Calculated properties

BEEF-vdW on rev-vdW-DF2 geometries run on bare Cu(111), ordered monolayer of the thiol C2H6S (R-SH → RS* + ½ H2, R = ethyl), 5.21 molecules per nm², 2 per cell (remark: not checked against measurements) finished: work function Φ of the uncoated substrate = 4.99 eV